First-principles data

Task: estimate the r2SCAN meta-GGA result for the (10-10) surface of beta-Nb2N [P-31m].
Answer: work function φ 3.25 eV

Q: What does r2SCAN meta-GGA give for the (0001) trigonal InHf3S6 surface [P-31m, no. 162]?
A: The work function φ is 3.93 eV.

Task: estimate the r2SCAN meta-GGA result for the (100) orthorhombic SrCu2Si surface [Cmcm, no. 63].
Answer: work function φ 3.41 eV

Q: What does r2SCAN meta-GGA give for the (105) orthorhombic Y3Ge8 surface [Immm, no. 71]?
A: The work function φ is 4.04 eV.